r2SCAN on HSE06 geometries run on rutile titanium dioxide, Ag(Ti) center, spin-1/2 defect with charge -2, near-C_2h configuration finished: summed spin population Σρ(Ag) = 0.47 electrons, summed spin population Σρ(O) = 0.48 electrons, summed spin population Σρ(Ti) = 0.05 electrons